With BEEF-vdW, we obtain for substitutional niobium on the titanium site in Ti$_{2}$IrRhNi$_{2}$Al$_{2}$ [P$\bar{4}$m2, No. 115] (1/8 substitution) an electronic DOS in a window of about ±0.4 eV centered on the Fermi energy of 0.854 states/eV per atom. With DFT (r2SCAN), we obtain for Sr3Al2Si2 [Immm] an electronic DOS in a window of about ±0.4 eV centered on the Fermi energy of 0.287 states/eV per atom. With optB88-vdW, we obtain for Au4SnSiSb2 [No. 74] an electronic DOS in a window of about ±0.4 eV centered on the Fermi energy of 0.407 states/eV per atom. Calculations on ZrNb$_{2}$MoS$_{8}$ [P3m1, No. 156] with r²SCAN+rVV10 (remark: doubtful: a missing or small moment may come from starting with too little spin, or none) yield an electronic DOS in a window of about ±0.4 eV centered on the Fermi energy of 0.426 states/eV per atom and a maximum spin magnetic moment on a single atom of 0.000 Bohr magnetons. With DFT (r2SCAN), we obtain for substitutional nickel on the vanadium site in Ti$_{2}$VCN$_{2}$ [I4/mmm, No. 139] (1/5 substitution) an electronic DOS in a window of about ±0.4 eV centered on the Fermi energy of 0.386 states/eV per atom. Calculations on a neutral Pt vacancy (7-fold site) in La3Rh2Pt7 [C2/m] (36-atom cell) with DFT (r2SCAN) yield an electronic DOS in a window of about ±0.4 eV centered on the Fermi energy of 0.712 states/eV per atom. Calculations on Ni$_{6}$In$_{2}$BiSb [P$\bar{6}$m2, No. 187] with mBEEF yield an electronic DOS in a window of about ±0.4 eV centered on the Fermi energy of 0.567 states/eV per atom. Calculations on IrInO$_{4}$ [I4$_{1}$md, No. 109] with vdW-DF-cx yield an electronic DOS in a window of about ±0.4 eV centered on the Fermi energy of 0.546 states/eV per atom. With rev-vdW-DF2, we obtain for dicalcium cuprate (Ca$_{2}$CuO$_{3}$) [Immm, No. 71] an electronic DOS in a window of about ±0.4 eV centered on the Fermi energy of 0.129 states/eV per atom. With r²SCAN-L, we obtain for Ti substituting for Al in B2 IrAl [Pm-3m] (1 in 16) (remark: doubtful: the average over energy may be far from the value at the Fermi level itself, and can even change the other way) an electronic DOS in a window of about ±0.4 eV centered on the Fermi energy of 0.466 states/eV per atom. With hybrid DFT (HSE06), we obtain for a neutral zinc-on-platinum antisite defect in Sc$_{4}$PtZn$_{2}$Ga [R$\bar{3}$m, No. 166] (32 atoms per supercell) an electronic DOS in a window of about ±0.4 eV centered on the Fermi energy of 0.398 states/eV per atom. With hybrid DFT (HSE06), we obtain for a neutral Ir vacancy in YIrZn [Cmcm] (36-atom cell) an electronic DOS in a window of about ±0.4 eV centered on the Fermi energy of 0.405 states/eV per atom. With optB86b-vdW, we obtain for Cu$_{4}$Ge [I4/m, No. 87] an electronic DOS in a window of about ±0.4 eV centered on the Fermi energy of 0.274 states/eV per atom. With mBEEF, we obtain for V3Mo5 [P4/mmm] an electronic DOS in a window of about ±0.4 eV centered on the Fermi energy of 0.612 states/eV per atom. Calculations on a neutral zinc-site vacancy in Ag$_{2}$ZnAsS$_{4}$ [I$\bar{4}$, No. 82] (32 atoms per supercell) with hybrid DFT (HSE06) yield an electronic DOS in a window of about ±0.4 eV centered on the Fermi energy of 0.262 states/eV per atom. With vdW-DF-cx, we obtain for a neutral Al vacancy in PtZn2Al [P63/mmc] (32-atom cell) an electronic DOS in a window of about ±0.4 eV centered on the Fermi energy of 0.264 states/eV per atom. Calculations on MgYIn [P31m, No. 157] with DFT (r2SCAN) yield an electronic DOS in a window of about ±0.4 eV centered on the Fermi energy of 0.276 states/eV per atom. With hybrid DFT (HSE06), we obtain for In substituting for Si in Zr2Si2TeSe [P4mm] (1 in 8) an electronic DOS in a window of about ±0.4 eV centered on the Fermi energy of 0.195 states/eV per atom. Calculations on a neutral iridium-site vacancy (5-fold site) in La$_{2}$TiIr$_{3}$Si$_{4}$ [P$\bar{4}$m2, No. 115] (30 atoms per supercell) with rev-vdW-DF2 yield an electronic DOS in a window of about ±0.4 eV centered on the Fermi energy of 0.622 states/eV per atom. With optB86b-vdW, we obtain for Hf$_{3}$TaAl$_{2}$C$_{2}$ [P3m1, No. 156] an electronic DOS in a window of about ±0.4 eV centered on the Fermi energy of 0.334 states/eV per atom. Calculations on substitutional hafnium on the yttrium site in YPdZn$_{4}$ [F$\bar{4}$3m, No. 216] (1/4 substitution) with r²SCAN+SOC (remark: doubtful: the cells may differ in a second way, such as a distortion that only some of them made, so their differences needn't come from the stated change) yield an electronic DOS in a window of about ±0.4 eV centered on the Fermi energy of 0.535 states/eV per atom. Calculations on a neutral indium-site vacancy in antiperovskite La$_{3}$InN (40 atoms per supercell) with DFT (r2SCAN) yield an electronic DOS in a window of about ±0.4 eV centered on the Fermi energy of 0.645 states/eV per atom. With r²SCAN+rVV10, we obtain for MnTi$_{3}$C$_{2}$As$_{2}$ [P3m1, No. 156] an electronic DOS in a window of about ±0.4 eV centered on the Fermi energy of 0.422 states/eV per atom, a degree of spin polarisation around E$_{F}$ of -11.54 % and a maximum spin magnetic moment on a single atom of 2.430 Bohr magnetons. With r²SCAN+rVV10, we obtain for substitutional lithium on the nickel site (next to 3 Co and 9 Ni) in FeCo$_{2}$Ni$_{4}$ [R3m, No. 160] (6.25% Li substitution) an electronic DOS in a window of about ±0.4 eV centered on the Fermi energy of 0.905 states/eV per atom, a degree of spin polarisation around E$_{F}$ of -69.72 %, a total spin magnetic moment of the cell of 36.37 Bohr magnetons and a maximum spin magnetic moment on a single atom of 2.889 Bohr magnetons. Calculations on a (001)-oriented surface of Y$_{2}$Pt [Pnma, No. 62] (t$_{film}$ = 13.1 Å) with hybrid DFT (HSE06) yield an electronic DOS in a window of about ±0.4 eV centered on the Fermi energy of 0.781 states/eV per atom. Calculations on neutral interstitial hydrogen in Pt$_{4}$S$_{4}$Se$_{3}$Te [P3m1, No. 156] (36 atoms per supercell) with rVV10 yield an electronic DOS in a window of about ±0.4 eV centered on the Fermi energy of 0.292 states/eV per atom. With DFT-PBEsol, we obtain for Ir substituting for Fe in Fe [Fm-3m] (1 in 27) (remark: doubtful) an electronic DOS in a window of about ±0.4 eV centered on the Fermi energy of 1.458 states/eV per atom, a degree of spin polarisation around E$_{F}$ of -1.45 % and a maximum spin magnetic moment on a single atom of 1.433 Bohr magnetons. With hybrid DFT (HSE06), we obtain for Nb$_{9}$Te$_{16}$Se$_{2}$ [Cm, No. 8] (widely separated impurity pair) an electronic DOS in a window of about ±0.4 eV centered on the Fermi energy of 0.343 states/eV per atom. With DFT-PBEsol, we obtain for substitutional thallium on the aluminum site (next to 10 Al and 2 Si) in Al$_{8}$Si [I4/mmm, No. 139] (1/64 substitution) an electronic DOS in a window of about ±0.4 eV centered on the Fermi energy of 0.409 states/eV per atom. With DFT (r2SCAN), we obtain for a neutral terbium-site vacancy in TbCuSi [P6$_{3}$/mmc, No. 194] (24 atoms per supercell) an electronic DOS in a window of about ±0.4 eV centered on the Fermi energy of 0.576 states/eV per atom, a degree of spin polarisation around E$_{F}$ of -28.61 %, a total spin magnetic moment of the cell of 43.1 Bohr magnetons and a maximum spin magnetic moment on a single atom of 5.898 Bohr magnetons. With DFT-PBEsol, we obtain for TiVNi2Si4 [I4/mmm] an electronic DOS in a window of about ±0.4 eV centered on the Fermi energy of 0.647 states/eV per atom. With DFT-PBEsol, we obtain for terbium dialuminide (TbAl$_{2}$) [I4$_{1}$/amd, No. 141] an electronic DOS in a window of about ±0.4 eV centered on the Fermi energy of 2.385 states/eV per atom, a degree of spin polarisation around E$_{F}$ of -78.18 % and a maximum spin magnetic moment on a single atom of 5.854 Bohr magnetons.